When Ga16Co3 [Ccce, #68] is calculated with DFT-r2SCAN, the states at the Fermi level is 0.21 per eV per atom.